Computed values

Compound	Symmetry	Case	Functional	V magnetic moment at the saddle point [Bohr magnetons]
Ti5Si3	P63/mcm, #193	interstitial vanadium diffusion	RPBE on r2SCAN geometries	0